Simulation summary

Li8Po3Te (Pm-3m) was studied in PBEsol, where its hole conductivity effective mass (directional harmonic mean) equals 0.360 mₑ, its polycrystalline shear modulus in the Voigt-Reuss-Hill approximation equals 16.34 GPa, its Hill-averaged Young's modulus equals 40.16 GPa, its maximum zone-centre phonon frequency ω_max of the modelled cell equals 380.9 cm-1, its alloy formation enthalpy from the Fm-3m parent compounds Li2Po and Li2Te equals 1.546 meV atom⁻¹ and its VRH Poisson's ratio equals 0.229.

Ta2AsPO10 (P-4m2) was studied in r2SCAN (remark: doubtful), where its hole conductivity effective mass (directional harmonic mean) equals 1.918 mₑ.

trigonal PtSrSO6 (#149) was studied in PBEsol, where its hole conductivity effective mass (directional harmonic mean) equals 4.126 mₑ, its polycrystalline shear modulus in the Voigt-Reuss-Hill approximation equals 53.92 GPa, its Hill-averaged Young's modulus equals 141.4 GPa, its C11 equals 267.9 GPa and its C12 equals 143.5 GPa.

Within PBEsol, trigonal Na2RbCs3P2 (#156) is found to have a hole conductivity effective mass (directional harmonic mean) of 2.162 mₑ, a polycrystalline shear modulus in the Voigt-Reuss-Hill approximation of 6.64 GPa, a Hill-averaged Young's modulus of 16.40 GPa, a maximum zone-centre phonon frequency ω_max of the modelled cell of 177.0 cm-1, an alloy formation enthalpy from the P63/mmc parent compounds Rb2NaP and Cs2NaP of 3.297 meV atom⁻¹ and a VRH Poisson's ratio of 0.234.

Ca2Zn2Sb2O (P63/mmc) was studied in AM05, where its hole conductivity effective mass (directional harmonic mean) equals 0.145 mₑ.

Within r2SCAN, orthorhombic Al2GaAs3 (#36) is found to have a hole conductivity effective mass (directional harmonic mean) of 0.267 mₑ.

Mg3ZrTi2N6 (C2/m) was studied in BLYP, where its hole conductivity effective mass (directional harmonic mean) equals 0.446 mₑ and its alloy formation enthalpy from the R-3m parent compounds MgTiN2 and MgZrN2 equals 19.62 meV atom⁻¹.

Within LDA, K5NaO2Po (P4/mmm) is found to have a hole conductivity effective mass (directional harmonic mean) of 1.898 mₑ.

Within AM05, monoclinic Al4CaSrO8 (#6) (remark: doubtful) is found to have a hole conductivity effective mass (directional harmonic mean) of 1.038 mₑ.

Within GLLB-SC, monoclinic ordered GeS0.5Se1.5 (#8) (remark: doubtful) is found to have a hole conductivity effective mass (directional harmonic mean) of 0.654 mₑ.

rhombohedral BiK2LiI6 (#146) was studied in WC (remark: doubtful), where its hole conductivity effective mass (directional harmonic mean) equals 1.076 mₑ.

tetragonal SnBaLiNaO4 (#82) was studied in PBEsol, where its hole conductivity effective mass (directional harmonic mean) equals 1.925 mₑ, its polycrystalline shear modulus in the Voigt-Reuss-Hill approximation equals 29.27 GPa, its Hill-averaged Young's modulus equals 76.89 GPa, its maximum zone-centre phonon frequency ω_max of the modelled cell equals 618.6 cm-1, its alloy formation enthalpy from the I-42m parent compounds Li2BaSnO4 and Na2BaSnO4 equals -12.59 meV atom⁻¹ and its VRH Poisson's ratio equals 0.313.

Within r²SCAN+D3(BJ), tetragonal InAg2BS4 (#82) is found to have a hole conductivity effective mass (directional harmonic mean) of 0.767 mₑ.

Within mTASK, tetragonal Mg4Ba2P2SbAs (#107) is found to have a hole conductivity effective mass (directional harmonic mean) of 0.603 mₑ.

orthorhombic Cd4BeSSe4 (#44) was studied in PBEsol, where its hole conductivity effective mass (directional harmonic mean) equals 0.210 mₑ, its polycrystalline shear modulus in the Voigt-Reuss-Hill approximation equals 18.76 GPa, its Hill-averaged Young's modulus equals 50.80 GPa, its VRH Poisson's ratio equals 0.354 and its polycrystalline longitudinal sound velocity equals 3.925 km/s.

Within LDA, tetragonal SnGa2MgAs4 (#121) (remark: doubtful: the gap is so narrow that the bands may be inverted) is found to have a hole conductivity effective mass (directional harmonic mean) of 0.058 mₑ.

Within HLE17, rhombohedral Zn3BeSTe3 (#160) is found to have a hole conductivity effective mass (directional harmonic mean) of 0.340 mₑ.

InGaAl2Sb4 (P-4m2) was studied in PBEsol, where its hole conductivity effective mass (directional harmonic mean) equals 0.085 mₑ, its polycrystalline shear modulus in the Voigt-Reuss-Hill approximation equals 26.84 GPa, its Hill-averaged Young's modulus equals 68.43 GPa, its C11 equals 91.85 GPa and its C12 equals 22.04 GPa.

Sc2InAlGa2N6 (Pm) was studied in r2SCAN (remark: doubtful), where its hole conductivity effective mass (directional harmonic mean) equals 0.700 mₑ.

monoclinic Cu2RbSc3O6 (#12) was studied in WC (remark: doubtful), where its hole conductivity effective mass (directional harmonic mean) equals 2.369 mₑ.

In4Se3S (R3m) was studied in LDA, where its hole conductivity effective mass (directional harmonic mean) equals 0.112 mₑ, its polycrystalline shear modulus in the Voigt-Reuss-Hill approximation equals 16.38 GPa, its Hill-averaged Young's modulus equals 41.69 GPa, its C11 equals 75.17 GPa and its C12 equals 24.76 GPa.

monoclinic PbSnSrRb2Se4 (#8) was studied in LDA (remark: doubtful), where its hole conductivity effective mass (directional harmonic mean) equals 0.744 mₑ.

monoclinic In2AgLi3Cl6 (#5) was studied in PBEsol, where its hole conductivity effective mass (directional harmonic mean) equals 0.919 mₑ and its maximum zone-centre phonon frequency ω_max of the modelled cell equals 344.0 cm-1.

Within r2SCAN, rhombohedral SnNiO3 (#161) (remark: not the ground state; doubtful) is found to have a hole conductivity effective mass (directional harmonic mean) of 1.835 mₑ.

Within PBEsol, hexagonal IrLiTe2 (#194) (remark: doubtful: the gap is so narrow that the bands may be inverted) is found to have a hole conductivity effective mass (directional harmonic mean) of 0.443 mₑ.

trigonal ThAg2Br6 (#162) was studied in rVV10 (remark: doubtful), where its hole conductivity effective mass (directional harmonic mean) equals 1.169 mₑ.

trigonal ordered Mg0.125Zn0.875S (#156) was studied in r2SCAN, where its hole conductivity effective mass (directional harmonic mean) equals 0.479 mₑ and its maximum zone-centre phonon frequency ω_max of the modelled cell equals 370.2 cm-1.

tetragonal K2SCl4Br2 (#87) was studied in r²SCAN+D4, where its hole conductivity effective mass (directional harmonic mean) equals 1.505 mₑ.

Within HLE16, tetragonal Hg3BeS4 (#121) is found to have a hole conductivity effective mass (directional harmonic mean) of 0.417 mₑ.

Within HSE06, MgCdO2 (R3m) (remark: doubtful) is found to have a hole conductivity effective mass (directional harmonic mean) of 0.955 mₑ.

Within WC, orthorhombic La2S2Se (#71) is found to have a hole conductivity effective mass (directional harmonic mean) of 0.642 mₑ.

Pb2SrS3 (P-3m1) was studied in LDA, where its hole conductivity effective mass (directional harmonic mean) equals 0.245 mₑ, its polycrystalline shear modulus in the Voigt-Reuss-Hill approximation equals 34.21 GPa, its Hill-averaged Young's modulus equals 87.18 GPa, its C11 equals 106.5 GPa and its C12 equals 34.12 GPa.